Computed values

| Compound | Space group | System | Theory | Remark | Result |
|---|---|---|---|---|---|
| beta-lutetium pyrosilicate | - | Hf(Lu), 1 in every 6 substituted | DFT-PBEsol | doubtful: differences from other cells or methods may come from unequal k-meshes, smearings or other settings | largest atomic spin magnetic moment 0.263 Bohr magnetons |
| Ag₃Cs₃AsP | R3m | - | DFT (r2SCAN) | - | volume 33 A^3/atom |